Calculated properties

HSE06 hybrid DFT predicts that Pd_i in bixbyite La2O3 has a nearest-neighbour Pd–O distance, charge state +4 of 2.05 Å, a nearest-neighbour Pd–O distance, charge state +2 of 2.08 Å, a nearest-neighbour Pd–O distance, charge state +1 of 2.32 Å, a nearest-neighbour Pd–O distance, charge state 0 of 2.05 Å and a nearest-neighbour Pd–La distance, charge state -3 of 2.67 Å.
DD-RSH-CAM predicts that Pd on W's site in WO3 [P21/c] has a nearest-neighbour Pd–O distance, charge state +1 of 1.86 Å, a displacement of Pd from the lattice site in charge state +1 of 0.44 Å, a nearest-neighbour Pd–O distance, charge state -1 of 1.89 Å, a displacement of Pd from the lattice site in charge state -1 of 0.29 Å, a nearest-neighbour Pd–O distance, charge state -2 of 1.90 Å and a displacement of Pd from the lattice site in charge state -2 of 0.17 Å.